DFT results

With r2SCAN+rVV10 shifted to the HSE06 gap, we obtain for PbCuCmSe3 (space group Cmcm) a calculated onset above band gap of 0.15 eV, an onset of direct absorption at 10 per μm of 2.56 eV, a direct absorption at 589 nm of 0.050 per μm and an efficiency of an ideal solar cell 0.5 μm thick by direct absorption of 17.1 %.